tetragonal nickel(II) chromite, Li_Ni center, 1/4 substitution by r²SCAN => average DOS within approximately ±0.4 eV of the Fermi level 0.490 states/eV per atom, spin polarization near the Fermi level 57.40 %, cell spin magnetic moment 29.01 Bohr magnetons, maximum site-projected spin moment 2.814 Bohr magnetons
trigonal ruthenium triiodide (#162) by r²SCAN+D3(BJ) => average DOS within approximately ±0.2 eV of the Fermi level 0.812 states/eV per atom, spin polarization near the Fermi level -75.77 %, maximum site-projected spin moment 0.638 Bohr magnetons
orthorhombic PdAu₅In₂ (#55), Ag_In center, 1/8 substitution by HSE06 => average DOS within approximately ±0.4 eV of the Fermi level 0.278 states/eV per atom
Zr5Sb3 (P63/mcm), neutral Sb interstitial, 48-atom cell by r²SCAN => maximum atomic displacement in the host lattice 0.191 angstrom
(010)-oriented orthorhombic titanium monoaluminide surface (#51), t_film = 17.4 Å by r²SCAN => surface energy 1.64 J/m^2
(10-11)-oriented rhombohedral Rh₂ZnSn₄ surface (#166), t_film = 11.1 Å by HSE06 (remark: doubtful) => average DOS within approximately ±0.2 eV of the Fermi level 0.412 states/eV per atom
PrCd₂, (10-10) surface slab, approximately 9 Å thick, with Pb on the outermost Cd sites by r²SCAN => average DOS within approximately ±0.2 eV of the Fermi level 1.056 states/eV per atom, spin polarization near the Fermi level 72.65 %, maximum site-projected spin moment 2.426 Bohr magnetons
(010)-oriented monoclinic MgLu₂TiO₆ surface (#14), t_film = 11.1 Å by HSE06 => EA 2.23 eV
monoclinic Pd₇ZnSb₂As₂ (#12), In_Zn center, 1/4 substitution by HSE12s => average DOS within approximately ±0.4 eV of the Fermi level 0.324 states/eV per atom
monoclinic RbLiCdS₂ (#12), v_S⁰ center (5-fold site), vs. pure elements, 30 atoms/cell by PBEsol => E_f 2.85 eV
(001)-oriented orthorhombic YNiGeSi surface (#63), t_film = 8.0 Å by rMS-RPBEl => work function 3.96 eV
Y2Pd6B (P4/mmm), neutral Pd vacancy (14-fold site), 36-atom cell by rMS-RPBEl => average DOS within approximately ±0.4 eV of the Fermi level 0.276 states/eV per atom
Yb2NbAsO8 (I-4m2) by TPSS => electron effective mass 0.65 m₀
(0001)-oriented hexagonal HoH₃O₃ surface, t_film = 3.5 Å by PBEsol+SOC => EA 3.38 eV
KGeF3 (P21/m) by SevenNet-l3i5+D3(BJ) (machine-learned potential) => lowest optical-branch frequency at the BZ center (negative for an imaginary mode) 43.95 1/cm
Ruddlesden-Popper Ba2ZrO4 (I4/mmm), (100) surface, 8.3 Å film by WC (remark: doubtful: it includes the strain energy of another functional's geometry) => surface energy 0.96 J/m^2